First-principles data

When VWIrPt (Pmmm) (on the lattice of VWIrNi) is calculated with DFT (r2SCAN), the mean nearest-neighbor separation is 2.632 Å and the average distance from the Pt site to its 12 nearest neighbors is 2.660 Å. In the lab, FeVO4 (P-1) shows a formation enthalpy of -277.72 kcal/mol (298 K). We ran DFT (r2SCAN) on iron vanadate (FeVO₄) (F222) and found that its formation energy from the elements is -2.06 eV/atom. When SnHgYb (P6₃mc) is calculated with r²SCAN+SOC (remark: doubtful), the N(E) within ~0.2 eV of EF is 2.927 states/eV per atom. We ran HSE06+BSE on zinc cyanamide (ZnCN₂) (I4̄2d) (6 GPa) and found that its Eb (lowest direct exciton) is 0.738 eV, its photon energy of the first optically allowed exciton resonance is 4.621 eV and its refractive index at 589 nm including excitonic effects is 2.008. When Cd₂Rh (P4/mmm) is calculated with hybrid DFT (HSE06), the V/N is 20.9 Å³/atom. We ran DFT (r2SCAN) on Lu₃MgO (Pm3̄m) (remark: without LO-TO splitting) and found that its highest optical phonon frequency at Γ is 367 cm^-1. We ran PET-OMat-S (machine-learned potential) on Sn₈AuCuNi₂ (I4/mmm) and found that its VRH shear modulus G is 14.20 GPa, its VRH-averaged elastic modulus E is 39.90 GPa, its maximum phonon frequency at Γ (simulation cell) is 152.0 cm^-1, its energy of mixing ΔE_mix (reference states: NiCuSn₄ and NiAuSn₄, both in space group P4/mmm) is 6.866 meV per atom, its νH is 0.405 and its longitudinal acoustic velocity (polycrystalline average) is 3.312 km/s. When PbLaZnNbO6 (R3) is calculated with DFT (PBEsol), the bulk modulus B is 120 GPa. We ran WC on Ga5AlAs4Bi2 (P3m1) and found that its theoretical Eg is 0.00 eV. We ran PET-OMat-S (machine-learned potential) on Pb2SeTe (P4/nmm) (+2.4% biaxial strain in the (001) plane) and found that its ΔE vs. the undeformed cell is 11.66 meV per atom and its half-trace of the in-plane stress tensor (compression negative) is 2.206 GPa. We ran DFT (PBEsol) on MgZn2O3 (I-4m2) (at 4 GPa) (remark: without LO-TO splitting) and found that its highest optical phonon frequency at Γ is 598 cm^-1. When ScZnCuSe₃ (Cm) is calculated with HISS, the theoretical Eg is 2.65 eV. We ran DFT (LDA) on Pb4MgTeSe4 (I4/m) and found that its conduction-band effective mass is 0.17 m0. We ran HSEsol+SOC on Ta2CN (P-3m1) and found that its N(E) within ~0.2 eV of EF is 0.348 states/eV per atom. We ran DFT (PBEsol) on LuGdO4 (Cm) and found that its average distance from the Gd site to its 7 nearest neighbors is 2.336 Å. We ran DFT (LDA) on Cd3Sn2ZnO6 (C2) (remark: doubtful) and found that its reciprocal of the direction-averaged inverse hole effective mass is 0.892 m0. We ran hybrid DFT (HSE06) on CuIrCaSi₂ (I4̄m2) and found that its elastic stiffness constant C33 is 201.5 GPa, its elastic stiffness constant C44 is 74.79 GPa, its νH is 0.291, its longitudinal acoustic velocity (polycrystalline average) is 5.346 km/s, its polycrystalline transverse sound velocity is 2.903 km/s and its elastic-constant Debye temperature TD is 378.9 K. We ran DFT (PBEsol) on scandium aluminate (ScAlO₃) (Pm3̄m) and found that its formation energy from the elements is -2.94 eV/atom. We ran DD-r²SCANH+SOC on Rb2SnBrI3 (Immm) and found that its theoretical Eg is 1.42 eV. We ran LAK on IrPdCuAl (F-43m) and found that its N(E) within ~0.2 eV of EF is 0.354 states/eV per atom and its avg. Fermi velocity vF is 5.824 10⁵ m/s. When ZrSnHf₂Se₈ (P3m1) is calculated with rVV10 (remark: doubtful: the gap is so narrow that the bands may be inverted), the conduction-band effective mass is 0.50 m0. We ran HSE06+BSE on lanthanum tantalate (LaTaO₄) (P4/nbm) (remark: doubtful) and found that its Eb (lowest direct exciton) is 0.982 eV and its refractive index at 589 nm including excitonic effects is 2.149. When RhCu₃ (P6₃/mmc) is calculated with DFT (PBEsol), the formation energy from the elements is 0.07 eV/atom. When Rb2MoO2S2 (C2/c) is calculated with hybrid DFT (HSE06), the V/N is 27.0 Å³/atom.